First-principles data

crystal & space group & case & experimental value & functional & remark & E_vac − E_CBM [eV] \\
\hline
GaAl3PAs3 (11-20) surface & R3m & 8.0 Å film & - & PBE+D3(BJ) & - & 4.0 \\
rocksalt KF (110) surface & - & 3.8 Å film & - & DFT-PBEsol & - & 0.9 \\
CaHfO2F2 (11-20) surface & R3m & 5.5 Å film & - & DFT-PBE & - & 2.5 \\
SbPO4 & P2_1/m & 2D sheet, 2 layers & - & r2SCAN+rVV10 & - & 2.1 \\
zircon LuVO4 (110) surface & - & 7.4 Å film & - & DFT-PBEsol & - & 5.0 \\
cinnabar-type HgSe & P3121 & (10-10) surface, 13.5 Å film & - & DFT-HSE06 & - & 4.5 \\
Ge2SSe & Pmc2_1 & 2D sheet, 4 layers & - & HSE06@PBE & doubtful & 3.7 \\
LiScS2 & R-3m & (11-20) surface, 5.5 Å film & - & DFT-PBE & - & 3.8 \\
BaCuO2 & Cmcm & (001) surface, 4.0 Å film & - & DFT-PBEsol & - & 3.5 \\
CdTe & - & (10-10)-oriented film, about 12 Å thick, with Se for the outermost Te & - & revTPSS & - & 4.1 \\
Mo2SSe3 & Cm & 2D sheet, 1 layer & - & PBE+D3(BJ) & doubtful & 3.7 \\
wurtzite GaP & P63mc & (11-20) surface, 5.7 Å film & GaP (zincblende, F-43m): electron affinity 3.8 eV (298 K) & DFT (LDA) & - & 4.9 \\
cubic K3Sb (110) surface & - & 14.5 Å film & K3Sb (cubic, Fm-3m): electron affinity 0.9 eV (p-type photocathode) & optB88-vdW & - & 1.6 \\
β-quartz-type BeF2 (10-11) surface & - & 13.3 Å film & - & DFT-r2SCAN & - & 2.4 \\
Cd2HgSSe2 (100) surface & Imm2 & 4.3 Å film & - & PBE+D3 & - & 4.0 \\
PbSe & Cmcm & sheet, 2 layers & PbSe (Fm-3m): electron affinity 4.2 eV & rev-vdW-DF2 & - & 3.6 \\